## Sr2AuAg3Al4 (space group P-4m2), neutral He interstitial, 30-atom cell
HSE results
DOS near E<sub>F</sub> (about ±0.4 eV): 0.381 states/eV per atom

## ordered WS<sub>1.5</sub>Te<sub>0.5</sub> (space group C2/m)
LDA results
directional harmonic mean hole mass ⟨1/m<sub>h</sub>*⟩⁻¹: 0.747 m_e

## Ti<sub>3</sub>Se(110) slab (space group I-4), film thickness 14.2 Å
r2SCAN+SOC results
DOS near E<sub>F</sub> (about ±0.2 eV): 0.926 states/eV per atom

## Ti6CuGa2 (space group P-62m), (10-10) surface, 12.6 Å film
vdW-DF3-opt2 results
remark: doubtful: it includes the strain energy of another functional's geometry
surface energy σ: 2.24 J/m²

## Ga-III (space group I4/mmm), (110) surface, 9.9 Å film
HSE12s results
DOS near E<sub>F</sub> (about ±0.2 eV): 0.483 states/eV per atom

## La2PtGe3 (space group Pmm2), K substituting for La (next to 8 Ge and 4 Pt), 1 in 8
r2SCAN+SOC results
DOS near E<sub>F</sub> (about ±0.4 eV): 0.391 states/eV per atom

## Cs2Li3At5 (space group C2/m), Mn substituting for Li (6-fold site), 1 in 9
r²SCAN results
net μ<sub>spin</sub> per cell: 6 Bohr magnetons
largest local magnetic moment (spin contribution): 5.388 Bohr magnetons

## ullmannite-type IrSbS(001) slab, film thickness 9.0 Å
HISS results
remark: doubtful: it includes the strain energy of another functional's geometry
surface energy σ: 1.40 J/m²

## ordered PbS<sub>0.25</sub>Se<sub>0.25</sub>Te<sub>0.5</sub> (space group C2/m)
r²SCAN results
formation enthalpy: -0.58 eV atom⁻¹

## ZrNiGe half-Heusler
HSEsol+SOC results
calculated band gap E<sub>g</sub>: 0.83 eV

## YCu<sub>4</sub>(001) slab (space group I4/mmm), film thickness 6.7 Å
LDA results
remark: doubtful: it includes the strain energy of another functional's geometry
surface energy σ: 1.68 J/m²

## CaIn<sub>2</sub>Te<sub>4</sub> (space group Cccm), bismuth-for-tellurium substitution (Bi<sub>Te</sub>) (site 2 of 2), sublattice concentration 1/16
r2SCAN+D3(BJ)-ATM results
remark: doubtful: it includes the strain energy of another functional's geometry
substitution energy E<sub>sub</sub>: 1.68 eV